{"formula": "amorphous indium gallium oxide with an atomic In:Ga ratio of 1:2", "case": "Ga atom (neighbours O at 1.81, 1.85, 1.89 and 1.92 Å; nearest metal Ga at 3.08 Å; 2.67 Å from the defect) at interstitial H (charge +1; as a hydroxyl; nearest metals Ga at 2.5 Å, Ga at 2.6 Å, In at 2.7 Å, Ga at 2.7 Å and In at 2.9 Å)", "xc": "LAK on r²SCAN geometries", "remark": "such values missed their lab check; a learned potential made the glass; includes a lasting rearrangement of the glass", "gallium-71 quadrupolar coupling C_Q [MHz]": 15.1, "ηQ": 0.51}
{"formula": "gallium–technetium neutral-atom pair in isolation", "case": "energy: CM frame, scattering: classical, potential: repulsive part, state: lowest found", "xc": "scalar-relativistic LDA", "remark": "not checked against measurements", "transport cross-section σtr at E = 100 eV [Å²]": 4.17, "transport cross-section σtr at E = 300 eV [Å²]": 2.62, "transport cross-section σtr at E = 1000 eV [Å²]": 1.43, "transport cross-section σtr at E = 3000 eV [Å²]": 0.782}